DFT results

Within rVV10, a neutral S vacancy (next to 1 Hf and 2 Nb) in SnHfNb2S8 (P2/m) (24-atom cell, from the pure elements) is found to have a defect formation energy of 2.8 eV.
A neutral missing Sc atom (VSc) (site 3 of 3) in Sc$_{5}$GaN$_{6}$ (C2/m) (36-atom host supercell, chemical potentials taken from the elemental phases) was studied in r2SCAN, where its defect formation energy equals 9.7 eV.
Within PET-OMat-S (machine-learned potential), a neutral Ge-on-Si antisite (GeSi) in SnGe$_{6}$Si (Amm2) (32-atom host supercell, chemical potentials taken from the elemental phases) is found to have a defect formation energy of -0.1 eV.
Within SevenNet-0 (machine-learned potential), a neutral Se vacancy (6-fold site) in Ba3MgLa3Se8 (R-3m) (30-atom cell, from the pure elements) is found to have a defect formation energy of 4.4 eV.
A neutral missing In atom (VIn) (13-fold site) in Pd$_{5}$In$_{6}$ (C2/m) (Pd-rich environment, 33 atoms per supercell) was studied in HSE06 (remark: doubtful: it includes the strain energy of another functional's geometry), where its defect formation energy equals 0.3 eV.
Within MACE-MPA-0 (machine-learned potential), a neutral Sb-on-Al antisite (SbAl) (next to 4 Sb) in Ga$_{2}$Al$_{4}$AsSb$_{5}$ (C2) (36-atom host supercell, chemical potentials taken from the elemental phases) is found to have a defect formation energy of 1.1 eV.
A neutral Ti-on-Sc antisite (TiSc) (site 1 of 2) in Sc$_{3}$TiN$_{4}$ (Cmmm) (32-atom host supercell, chemical potentials taken from the elemental phases) was studied in LDA (remark: doubtful: it includes the strain energy of another functional's geometry), where its defect formation energy equals 0.9 eV.
A neutral Se-on-Mo antisite (SeMo) (site 2 of 3) in TaMo$_{3}$Se$_{7}$Te (P3m1) (36-atom host supercell, chemical potentials taken from the elemental phases) was studied in r2SCAN+rVV10, where its defect formation energy equals 4.7 eV.
Within PBEsol, a neutral missing Na atom (VNa) in Cs$_{2}$NaMnH$_{6}$ (P$\bar{3}$m1) (60-atom host supercell, chemical potentials taken from the elemental phases) is found to have a defect formation energy of 1.0 eV.
Within HSE06, a neutral Te-on-Zn antisite (next to 1 S and 3 Te) in ordered ZnS0.125Se0.125Te0.75 (Pmm2) (32-atom simulation cell, with respect to the elemental phases) (remark: doubtful: it includes the strain energy of another functional's geometry) is found to have a defect formation energy of 3.9 eV.
Within r2SCAN, a neutral Cr-on-P antisite (CrP) in LaCrP$_{2}$O$_{8}$ (P$\bar{3}$) (36-atom host supercell, chemical potentials taken from the elemental phases) (remark: doubtful: the run may have ended in a false, metastable or unconverged electronic or spin state) is found to have a defect formation energy of 2.9 eV.
Within PBEsol, a neutral missing Al atom (VAl) in Ga$_{4}$AlSb$_{5}$ (I$\bar{4}$m2) (50-atom host supercell, chemical potentials taken from the elemental phases) is found to have a defect formation energy of 2.1 eV.
A neutral Tl-on-Y antisite (TlY) in MgYHgTl (F$\bar{4}$3m) (32-atom host supercell, chemical potentials taken from the elemental phases) was studied in PBEsol (remark: doubtful), where its defect formation energy equals 1.9 eV.
A neutral Si vacancy in V4C2Si (Cmcm) (42-atom cell, from the pure elements) was studied in MACE-MPA-0 (machine-learned potential), where its defect formation energy equals 2.0 eV.
Within MACE-MPA-0 (machine-learned potential), a neutral missing Te atom (VTe) in K$_{2}$BeGeTe$_{4}$ (I$\bar{4}$) (32-atom host supercell, chemical potentials taken from the elemental phases) is found to have a defect formation energy of 0.8 eV.
A neutral Sn-on-In antisite (SnIn) in Ni$_{3}$InSnSe$_{2}$ (R$\bar{3}$m) (28-atom host supercell, chemical potentials taken from the elemental phases) was studied in HSE06 (remark: doubtful: it includes the strain energy of another functional's geometry), where its defect formation energy equals 0.4 eV.